First-principles data

Task: estimate the DFT (r2SCAN) result for orthorhombic InCu₂Pd₃ in Cmmm, #65.
Answer: interband ε2 (3 eV) 9.0 and interband ε2 (5 eV) 5.4

Task: estimate the r2SCAN+rVV10 result for TlEu2Se3 in Immm.
Answer: site moments (Eu) 6.63 μB

Task: estimate the DFT (r2SCAN) result for LiRh(CO3)2 in R-3.
Answer: nearest neighbours (C–O) 1.28 Å, nearest neighbours (Rh–O) 2.04 Å and nearest neighbours (Li–O) 2.13 Å

Task: estimate the DFT (r2SCAN) result for orthorhombic Nb₂ZrSb in Cmcm, #63.
Answer: plasma frequency 3.34 eV, rms Fermi velocity 3.96 ×10⁵ m/s, resistivity times mean free path 19.3 ×10⁻¹⁶ Ω m², lowest plasma frequency 2.35 eV, highest plasma frequency 4.00 eV and resistivity times mean free path along best axis 13.3 ×10⁻¹⁶ Ω m²

Task: estimate the DFT (r2SCAN) result for tetragonal IrNiMg₂ in P4/mmm, #123.
Answer: field gradient Vzz (Mg) 1.41 ×10²¹ V/m², field gradient's asymmetry (Mg) 0.65, quadrupole coupling size (Mg) 6.77 MHz, highest NQR line (Mg) 1.90 MHz, field gradient Vzz (Ni) 1.61 ×10²¹ V/m² and field gradient's asymmetry (Ni) 0.02

Q: What does DFT (r2SCAN) give for monoclinic SnRhAs in P2₁/c, #14?
A: The interband ε2 (0.5 eV) is 70, the interband ε2 (0.75 eV) is 42, the interband ε2 (1 eV) is 26, the interband ε2 (1.25 eV) is 19, the interband ε2 (1.5 eV) is 17 and the interband ε2 (2 eV) is 16.

Q: What does DFT (r2SCAN) give for tetragonal Pd₆RhFe in P4/mmm, #123?
A: The plasma frequency is 5.02 eV, the rms Fermi velocity is 3.70 ×10⁵ m/s, the resistivity times mean free path is 9.76 ×10⁻¹⁶ Ω m², the lowest plasma frequency is 4.83 eV, the highest plasma frequency is 5.11 eV and the resistivity times mean free path along best axis is 9.42 ×10⁻¹⁶ Ω m².

Task: estimate the DFT (r2SCAN) result for monoclinic Sc₆AsP₂Se₃ in C2/m, #12.
Answer: colour CIELAB (L*) 60, colour CIELAB (a*) -1, colour CIELAB (b*) -6 and colour CIELAB (C*) 6

Task: estimate the DFT (r2SCAN) result for rhombohedral ordered ScSe₀.₅S₀.₅ in R-3m, #166.
Answer: reflectance (450 nm) 15 %, reflectance (550 nm) 55 %, reflectance (633 nm) 62 % and reflectance (650 nm) 64 %

Q: What does DFT (r2SCAN) give for monoclinic CaGeSi in C2/m, #12?
A: The interband ε2 (3 eV) is 20 and the interband ε2 (5 eV) is 11.

Q: What does r2SCAN+rVV10 give for triclinic C₁₂H₃₄Cl₂N₄O₂P₂Pt in P-1, #2?
A: The mean Bader basin volume (N) is 14.0 Å³, the mean Bader basin volume (H) is 5.6 Å³, the mean Bader basin volume (Pt) is 25.4 Å³, the mean Bader basin volume (C) is 10.0 Å³, the mean Bader basin volume (P) is 9.6 Å³ and the mean Bader basin volume (O) is 21.0 Å³.

Task: estimate the DFT (r2SCAN) result for orthorhombic GaRhLaCa in Amm2, #38.
Answer: interband ε2 (0.5 eV) 53, interband ε2 (0.75 eV) 54, interband ε2 (1 eV) 35, interband ε2 (1.25 eV) 33, interband ε2 (1.5 eV) 20 and interband ε2 (2 eV) 20

Q: What does DFT (r2SCAN) give for orthorhombic NpAc₃N₄ in Pmn2₁, #31?
A: The electrons per atom (filled shells, Ac 6d) is 1.4, the band centre from the Fermi level (filled shells, Ac 6d) is -3.02 eV, the electrons per atom (filled shells, Ac 5f) is 0.3, the band centre from the Fermi level (filled shells, Ac 5f) is -2.81 eV, the electrons per atom (filled shells, Np 6d) is 1.8 and the band centre from the Fermi level (filled shells, Np 6d) is -3.09 eV.

Task: estimate the DFT (r2SCAN) result for Ba4Pd3NbO12 in R-3m.
Answer: mean Bader charge (Ba) 1.63 e, mean Bader charge (Pd) 1.36 e, mean Bader charge (Nb) 2.79 e and mean Bader charge (O) -1.12 e

Task: estimate the r2SCAN+rVV10 result for monoclinic Bi₂La₄SbTe in P2/m, #10.
Answer: band centre from the Fermi level (filled shells, Bi 6p) -2.20 eV, electrons per atom (filled shells, Sb 5s) 1.5, band centre from the Fermi level (filled shells, Sb 5s) -9.15 eV, electrons per atom (filled shells, Sb 5p) 3.8, band centre from the Fermi level (filled shells, Sb 5p) -2.35 eV and electrons per atom (filled shells, Te 5s) 1.6

Q: What does DFT (r2SCAN) give for orthorhombic Cu₂Pt₃Pd₃ in Pmmm, #47?
A: The reflectance (450 nm) is 69 %, the reflectance (550 nm) is 70 %, the reflectance (633 nm) is 74 % and the reflectance (650 nm) is 74 %.